First-principles data

Formula & Symmetry & System & Theory & Calculated smallest direct gap [eV] & lab value \\
\hline
NaLaTi$_2$O$_6$ & P4/mmm, no. 123 & - & DFT (LDA) & 2.098 & - \\
HfO$_2$ & P4$_2$/mnm, no. 136 & in the IrO$_2$ lattice & DFT-PBEsol & 4.394 & unstrained HfO2 (phase not stated): smallest direct gap = 5.9 eV \\